Crystal; Case; Method; H-Al distance at the transition state (a bond that the reaction forms) [Å]; H-N distance at the transition state (a bond that the reaction forms) [Å]; H-H distance at the transition state (a bond that the reaction breaks) [Å]; Lower bound on the transition state's imaginary frequency [cm-1]
2×2 Al adatom structure of clean AlN(000-1); "reaction H2(g) → H* + H* (dissociative adsorption; H goes to the Al adatom and H to the N rest atom) at an adatom and the nearest rest atom (bare Al and bare N), A = 1.00 nm² per surface cell"; r2SCAN+rVV10; 2.05; 1.56; 0.94; 827